AlBN₂ in P3m1, No. 156, Si_B center, substitution level 1/9 by rSCAN (remark: doubtful: it includes the strain energy of another functional's geometry) → energy of substitution 1.21 eV
Zr₄O in R3̄, No. 148, V_Zr⁰ center (14-fold site), 30 atoms per supercell by DFT (r2SCAN) → density of states within about 0.4 eV of the Fermi energy 0.709 states/eV per atom
Ti₂Ni₂Zn₃(101̄1) surface in R3̄m, No. 166, 10.7 Å thin film by r2SCAN+rVV10 → theoretical electronic band gap 0.00 eV
Sc₂Hf₂Ir₃ in R3̄m, No. 166, Ag_Ir center (11-fold site), substitution level 1/21 by TM (remark: doubtful: it includes the strain energy of another functional's geometry) → energy of substitution 2.47 eV